orthorhombic TiRuSi (space group Pnma, orthorhombic), neutral interstitial lithium, pure-element reservoirs, 24-atom supercell
functional: PET-OMat-S (machine-learned potential)
E_f: 2.2 eV

trigonal NaSnGaF6 (space group P312, trigonal), neutral fluorine self-interstitial, pure-element reservoirs, 27-atom supercell
functional: HSE06 hybrid DFT
E_f: -1.1 eV

trigonal Co7Ni2 (space group P-31m, trigonal)
functional: HSE06 hybrid DFT
remark: doubtful: the cells may be in different spin or electronic states, so their differences needn't come from the stated change
density of states within about 0.4 eV of the Fermi energy: 0.343 states/eV per atom
spin polarization ratio near the Fermi energy: -54.65 %
largest local magnetic moment (spin contribution): 2.042 μ_B

orthorhombic Sr3In2Sn2 (space group Immm, orthorhombic), (010)-oriented surface, t_film = 9.8 Å
functional: r2SCAN meta-GGA
density of states within about 0.2 eV of the Fermi energy: 0.505 states/eV per atom

PbVO3Cl (space group Pnma), (001) surface, 10.7 Å film
functional: DFT (PBEsol)
ionization potential (IP): 7.2 eV

monoclinic Ca3PbAg4Bi4 (space group Cm, monoclinic)
functional: MN15-L
density of states within about 0.4 eV of the Fermi energy: 0.119 states/eV per atom

Fe3O4 (space group I41/amd), Os substituting for Fe (6-fold site), 1 in 12
functional: DFT (PBEsol)
remark: doubtful
substitution energy E_sub: 4.1 eV

Ni3C (space group P6322), (11-20) surface, 4.5 Å film
functional: DFT (PBEsol)
surface energy per unit area: 2.6 J m-2